First-principles data

## Cu1 Pd3 Sb8 (space group No. 148)
r2SCAN meta-GGA results
bulk elastic modulus: 89 GPa

## O3 Se1 Zn1 (space group No. 61)
r2SCAN meta-GGA results
bulk elastic modulus: 57 GPa

## Ni1 Pt1 Sc2 (space group No. 225)
r2SCAN meta-GGA results
bulk elastic modulus: 135 GPa

## Al2 Cu1 La1 (space group No. 63)
r2SCAN meta-GGA results
bulk elastic modulus: 80 GPa

## Hf3 S8 Sr2 (space group No. 12)
r2SCAN+rVV10 results
bulk elastic modulus: 58 GPa

## AgHg2AlS4 (space group I-42m)
r2SCAN meta-GGA results
bulk elastic modulus: 63 GPa

## Ga4 Ir5 Mo1 (space group No. 123)
r2SCAN meta-GGA results
bulk elastic modulus: 262 GPa

## Al2 Au1 Ba2 (space group No. 15)
r2SCAN meta-GGA results
bulk elastic modulus: 32 GPa

## ordered Rb0.5Li0.5NH2 (space group No. 62)
r2SCAN+rVV10 results
bulk elastic modulus: 25 GPa

## Ga5 Ir1 (space group No. 140)
r2SCAN meta-GGA results
bulk elastic modulus: 105 GPa

## Ga2 Mn1 Pd6 (space group No. 12)
r2SCAN meta-GGA results
bulk elastic modulus: 164 GPa

## C10H10Br2Cu2N2 (space group No. 2)
r2SCAN+rVV10 results
bulk elastic modulus: 18 GPa

## Co1 Fe3 La2 (space group No. 166)
r2SCAN meta-GGA results
bulk elastic modulus: 82 GPa

## Tb(SO4)F·H2O (space group P21/c)
r2SCAN meta-GGA results
bulk elastic modulus: 63 GPa

## Cr2 S3 (space group No. 167)
r2SCAN meta-GGA results
bulk elastic modulus: 106 GPa

## TbPdSb (space group P63/mmc)
r2SCAN meta-GGA results
bulk elastic modulus: 95 GPa